According to r2SCAN, Si (Fd-3m) with N on 0.781% of the Si sites (3.9×10²⁰ cm⁻³) (periodic array of neutral dopants, at the undoped r2SCAN lattice, a competing form, site symmetry -43m) (remark: not checked against measurements) has a total-energy difference from the preferred dopant configuration with site point group 3m of 0.17 eV, an average first-shell distance around nitrogen of 2.043 angstrom and a displacement of the N atom from its ideal lattice site of 0.00 angstrom.

According to r2SCAN, 4H-SiC (P63mc) with Bi on 2.08% of the Si sites (1.0×10²¹ cm⁻³) (periodic array of neutral dopants, site beside 4 C (quasi-cubic), at the undoped r2SCAN lattice, a competing form, moved to the site beside 4 C (hexagonal), site symmetry 3m) (remark: not checked against measurements) has a total-energy difference from the preferred dopant configuration with site point group 3m of 0.14 eV, an average first-shell distance around bismuth of 2.154 angstrom, a minimum nearest-neighbour distance of Bi of 2.153 angstrom, a maximum nearest-neighbour distance of Bi of 2.158 angstrom and a displacement of the Bi atom from its ideal lattice site of 0.01 angstrom.

According to r2SCAN, phosphorus-doped 4H-SiC (P6_3mc) containing 1.0×10²¹ cm⁻³ of substitutional P_Si (2.08% of that sublattice) (periodic array of neutral dopants, site beside 4 C (quasi-cubic), at the undoped r2SCAN lattice, a competing form, moved to the site beside 4 C (hexagonal), site symmetry 3m) (remark: not checked against measurements) has a total-energy difference from the preferred dopant configuration with site point group 3m of 0.04 eV, an average first-shell distance around phosphorus of 1.826 angstrom, a minimum nearest-neighbour distance of P of 1.823 angstrom, a maximum nearest-neighbour distance of P of 1.836 angstrom and a displacement of the P atom from its ideal lattice site of 0.01 angstrom.

At the r2SCAN level, phosphorus-doped 4H-SiC (P6_3mc) containing 1.3×10²¹ cm⁻³ of substitutional P_C (2.78% of that sublattice) (periodic array of neutral dopants, site beside 4 Si (hexagonal), at the undoped r2SCAN lattice, a competing form, moved to the site beside 4 Si (quasi-cubic), site symmetry 3m) (remark: not checked against measurements) shows a total-energy difference from the preferred dopant configuration with site point group 3m of 0.02 eV, an average first-shell distance around phosphorus of 2.136 angstrom, a minimum nearest-neighbour distance of P of 2.133 angstrom, a maximum nearest-neighbour distance of P of 2.145 angstrom and a displacement of the P atom from its ideal lattice site of 0.02 angstrom.

At the r2SCAN level, indium-doped 4H-SiC (P6_3mc) containing 3.0×10²¹ cm⁻³ of substitutional In_Si (6.25% of that sublattice) (periodic array of neutral dopants, site beside 4 C (hexagonal), at the undoped r2SCAN lattice, a competing form, moved to the site beside 4 C (quasi-cubic), site symmetry 3m) (remark: not checked against measurements) shows a total-energy difference from the preferred dopant configuration with site point group 3m of 0.05 eV, an average first-shell distance around indium of 2.098 angstrom, a minimum nearest-neighbour distance of In of 2.084 angstrom, a maximum nearest-neighbour distance of In of 2.102 angstrom and a displacement of the In atom from its ideal lattice site of 0.06 angstrom.

At the r2SCAN level, 4H-SiC (P63mc) with Ga on 6.25% of the Si sites (3.0×10²¹ cm⁻³) (periodic array of neutral dopants, site beside 4 C (hexagonal), at the undoped r2SCAN lattice, a competing form, moved to the site beside 4 C (quasi-cubic), site symmetry 3m) (remark: not checked against measurements) shows a total-energy difference from the preferred dopant configuration with site point group 3m of 0.04 eV, an average first-shell distance around gallium of 1.986 angstrom, a minimum nearest-neighbour distance of Ga of 1.962 angstrom, a maximum nearest-neighbour distance of Ga of 1.994 angstrom and a displacement of the Ga atom from its ideal lattice site of 0.04 angstrom.

According to r2SCAN, indium-doped 4H-SiC (P6_3mc) containing 1.3×10²¹ cm⁻³ of substitutional In_C (2.78% of that sublattice) (periodic array of neutral dopants, site beside 4 Si (hexagonal), at the undoped r2SCAN lattice, a competing form, moved to the site beside 4 Si (quasi-cubic), site symmetry 3m) (remark: not checked against measurements) has a total-energy difference from the preferred dopant configuration with site point group 3m of 0.10 eV, an average first-shell distance around indium of 2.268 angstrom, a minimum nearest-neighbour distance of In of 2.245 angstrom, a maximum nearest-neighbour distance of In of 2.276 angstrom, a displacement of the In atom from its ideal lattice site of 0.07 angstrom and a total magnetization per dopant atom of 0.72 Bohr magnetons.

According to r2SCAN, nitrogen-doped 4H-SiC (P6_3mc) containing 1.0×10²¹ cm⁻³ of substitutional N_Si (2.08% of that sublattice) (periodic array of neutral dopants, site beside 4 C (hexagonal), at the undoped r2SCAN lattice, lowest competing form, moved to the site beside 4 C (quasi-cubic), site symmetry m) (remark: not checked against measurements) has a total-energy difference from the preferred dopant configuration with site point group 3m of -0.03 eV, an average first-shell distance around nitrogen of 1.800 angstrom, a minimum nearest-neighbour distance of N of 1.595 angstrom, a maximum nearest-neighbour distance of N of 2.415 angstrom, a displacement of the N atom from its ideal lattice site of 0.32 angstrom and a total magnetization per dopant atom of 1 Bohr magnetons.

At the r2SCAN level, InGaZnO4 (R3m) with F on 6.25% of the O sites (3.1×10²¹ cm⁻³) (crystal with Ga and Zn in separate layers, periodic array of neutral dopants, site beside 1 Ga and 3 Zn, at the undoped r2SCAN lattice, a competing form, moved to the site beside 1 Ga and 3 In, site symmetry 3m) (remark: not checked against measurements) shows a total-energy difference from the preferred dopant configuration with site point group 3m of 0.05 eV, an average first-shell distance around fluorine of 2.256 angstrom, a minimum nearest-neighbour distance of F of 2.165 angstrom, a maximum nearest-neighbour distance of F of 2.287 angstrom and a displacement of the F atom from its ideal lattice site of 0.02 angstrom.

According to r2SCAN, N-substituted 4H-SiC (P63mc, dopant concentration 7.6×10²⁰ cm⁻³, 1.56% of C positions) (periodic array of neutral dopants, site beside 4 Si (quasi-cubic), at the undoped r2SCAN lattice, a competing form, moved to the site beside 4 Si (hexagonal), site symmetry 3m) (remark: not checked against measurements) has a total-energy difference from the preferred dopant configuration with site point group 3m of 0.01 eV, an average first-shell distance around nitrogen of 1.913 angstrom, a minimum nearest-neighbour distance of N of 1.912 angstrom, a maximum nearest-neighbour distance of N of 1.916 angstrom and a displacement of the N atom from its ideal lattice site of 0.00 angstrom.

According to r2SCAN, Ga-substituted 4H-SiC (P63mc, dopant concentration 3.8×10²⁰ cm⁻³, 0.781% of Si positions) (periodic array of neutral dopants, site beside 4 C (hexagonal), at the undoped r2SCAN lattice, a competing form, moved to the site beside 4 C (quasi-cubic), site symmetry 3m) (remark: not checked against measurements) has a total-energy difference from the preferred dopant configuration with site point group 3m of 0.05 eV, an average first-shell distance around gallium of 1.998 angstrom, a minimum nearest-neighbour distance of Ga of 1.986 angstrom, a maximum nearest-neighbour distance of Ga of 2.002 angstrom and a displacement of the Ga atom from its ideal lattice site of 0.02 angstrom.

At the r2SCAN level, Sn-substituted 4H-SiC (P63mc, dopant concentration 3.8×10²⁰ cm⁻³, 0.781% of C positions) (periodic array of neutral dopants, site beside 4 Si (hexagonal), at the undoped r2SCAN lattice, a competing form, moved to the site beside 4 Si (quasi-cubic), site symmetry 3m) (remark: not checked against measurements) shows a total-energy difference from the preferred dopant configuration with site point group 3m of 0.01 eV, an average first-shell distance around tin of 2.277 angstrom, a minimum nearest-neighbour distance of Sn of 2.276 angstrom, a maximum nearest-neighbour distance of Sn of 2.278 angstrom and a displacement of the Sn atom from its ideal lattice site of 0.05 angstrom.

At the r2SCAN level, 3C-SiC (F-43m) with N on 0.926% of the Si sites (4.5×10²⁰ cm⁻³) (periodic array of neutral dopants, at the undoped r2SCAN lattice, a competing form, site symmetry -43m) (remark: not checked against measurements) shows a total-energy difference from the preferred dopant configuration with site point group 3m of 0.41 eV, an average first-shell distance around nitrogen of 1.710 angstrom and a displacement of the N atom from its ideal lattice site of 0.00 angstrom.

At the r2SCAN level, Te-substituted 4H-SiC (P63mc, dopant concentration 3.8×10²⁰ cm⁻³, 0.781% of Si positions) (periodic array of neutral dopants, site beside 4 C (hexagonal), at the undoped r2SCAN lattice, a competing form, moved to the site beside 4 C (quasi-cubic), site symmetry m) (remark: not checked against measurements) shows a total-energy difference from the preferred dopant configuration with site point group 3m of -0.02 eV, an average first-shell distance around tellurium of 2.136 angstrom, a minimum nearest-neighbour distance of Te of 2.108 angstrom, a maximum nearest-neighbour distance of Te of 2.222 angstrom and a displacement of the Te atom from its ideal lattice site of 0.36 angstrom.

According to r2SCAN, N-doped Si (Fd-3m, 9.2×10²⁰ cm⁻³, 1.85 at.% substitutional N) (periodic array of neutral dopants, at the undoped r2SCAN lattice, a competing form, site symmetry -43m) (remark: not checked against measurements) has a total-energy difference from the preferred dopant configuration with site point group 3m of 0.08 eV, an average first-shell distance around nitrogen of 2.065 angstrom and a displacement of the N atom from its ideal lattice site of 0.00 angstrom.

At the r2SCAN level, antimony-doped 4H-SiC (P6_3mc) containing 1.3×10²¹ cm⁻³ of substitutional Sb_C (2.78% of that sublattice) (periodic array of neutral dopants, site beside 4 Si (hexagonal), at the undoped r2SCAN lattice, a competing form, moved to the site beside 4 Si (quasi-cubic), site symmetry 3m) (remark: not checked against measurements) shows a total-energy difference from the preferred dopant configuration with site point group 3m of 0.04 eV, an average first-shell distance around antimony of 2.303 angstrom, a minimum nearest-neighbour distance of Sb of 2.300 angstrom, a maximum nearest-neighbour distance of Sb of 2.312 angstrom and a displacement of the Sb atom from its ideal lattice site of 0.06 angstrom.

According to r2SCAN, boron-doped 4H-SiC (P6_3mc) containing 3.0×10²¹ cm⁻³ of substitutional B_Si (6.25% of that sublattice) (periodic array of neutral dopants, site beside 4 C (hexagonal), at the undoped r2SCAN lattice, a competing form, moved to the site beside 4 C (quasi-cubic), site symmetry 3m) (remark: not checked against measurements) has a total-energy difference from the preferred dopant configuration with site point group 3m of 0.03 eV, an average first-shell distance around boron of 1.781 angstrom, a minimum nearest-neighbour distance of B of 1.709 angstrom, a maximum nearest-neighbour distance of B of 1.805 angstrom and a displacement of the B atom from its ideal lattice site of 0.05 angstrom.

At the r2SCAN level, 4H-SiC (P63mc) with N on 2.78% of the C sites (1.3×10²¹ cm⁻³) (periodic array of neutral dopants, site beside 4 Si (hexagonal), at the undoped r2SCAN lattice, a competing form, moved to the site beside 4 Si (quasi-cubic), site symmetry 3m) (remark: not checked against measurements) shows a total-energy difference from the preferred dopant configuration with site point group 3m of 0.02 eV, an average first-shell distance around nitrogen of 1.913 angstrom, a minimum nearest-neighbour distance of N of 1.910 angstrom, a maximum nearest-neighbour distance of N of 1.914 angstrom and a displacement of the N atom from its ideal lattice site of 0.00 angstrom.

According to r2SCAN, tin-doped 4H-SiC (P6_3mc) containing 1.0×10²¹ cm⁻³ of substitutional Sn_C (2.08% of that sublattice) (periodic array of neutral dopants, site beside 4 Si (hexagonal), at the undoped r2SCAN lattice, a competing form, moved to the site beside 4 Si (quasi-cubic), site symmetry 3m) (remark: not checked against measurements) has a total-energy difference from the preferred dopant configuration with site point group 3m of 0.05 eV, an average first-shell distance around tin of 2.278 angstrom, a minimum nearest-neighbour distance of Sn of 2.274 angstrom, a maximum nearest-neighbour distance of Sn of 2.279 angstrom and a displacement of the Sn atom from its ideal lattice site of 0.04 angstrom.

According to r2SCAN, F-doped InGaZnO4 (R3m, 1.56% of O sites, 7.7×10²⁰ cm⁻³) (crystal with Ga and Zn in separate layers, periodic array of neutral dopants, site beside 1 Ga and 3 Zn, at the undoped r2SCAN lattice, a competing form, moved to the site beside 1 Ga and 3 In, site symmetry 3m) (remark: not checked against measurements) has a total-energy difference from the preferred dopant configuration with site point group 3m of 0.13 eV, an average first-shell distance around fluorine of 2.276 angstrom, a minimum nearest-neighbour distance of F of 2.209 angstrom, a maximum nearest-neighbour distance of F of 2.298 angstrom and a displacement of the F atom from its ideal lattice site of 0.03 angstrom.